RuFeO4 in P2_1/c, #14 / r2SCAN+U shifted to the HSE06 gap / computed absorption edge offset above E_g 0.17 eV / direct absorption onset at α = 10 μm⁻¹ 1.79 eV / α_direct at λ = 589 nm 27 per μm / photovoltaic efficiency limit of a 0.5 μm film from direct optical transitions 27.1 %
MgPd6Zn5 in Cmmm / DFT (r2SCAN) / Pd–Zn nearest-neighbor distance 2.62 Å / Mg–Pd nearest-neighbor distance 2.68 Å